According to r2SCAN+rVV10 shifted to the HSE06 gap, TiGeSe$_3$ [P$\bar{1}$] has a n$_∞$ of 3.40, an optical permittivity ε$_{opt}$ of 11.8, a refractive index at a wavelength of 589 nm of 2.70, a long-wavelength Δn of 1.152, an optical birefringence at 589 nm of 0.753 and a threshold energy for direct absorption of 1 per micrometer of 1.46 eV.

At the r2SCAN+U+rVV10 shifted to the HSE06 gap level, Tl$_2$VCl$_6$ [I4/mmm] shows a n$_∞$ of 2.22, an optical permittivity ε$_{opt}$ of 4.95, a refractive index at a wavelength of 589 nm of 2.44, a long-wavelength Δn of 0.050, an optical birefringence at 589 nm of 0.225 and a threshold energy for direct absorption of 1 per micrometer of 1.90 eV.